rhombohedral MgHfH6 (R3) | r²SCAN | computed electronic band gap 1.09 eV
monoclinic Li2HfO3 (C2/c) | r²SCAN | density 6.70 g cm⁻³ | energy relative to competing phases -23 meV/atom | cohesive energy (E_coh) 6.01 eV atom⁻¹; vs observed: Li2HfO3 (Cc): density 6.54 g/cm³ (directly measured, not X-ray density)